formula, symmetry, system, method, result
Ti2TaSb, "P4/mmm, tetragonal", -, PET-OMAD-S (machine-learned potential), V/N 17.6 Å³/atom
YGe2TaO8, "I-4m2, tetragonal", -, HSE06, calculated minimum direct band gap 5.609 eV; harmonic average of the effective mass of holes over crystal directions 2.588 m_0
KRbNa2ZrTe4, P2, -, DD-RSH-CAM, calculated minimum direct band gap 3.586 eV
Sr3AlO, Pm-3m, on the lattice of Sr3InO, PBEsol, softest optical mode frequency at q = 0 (negative if unstable) 81.61 cm⁻¹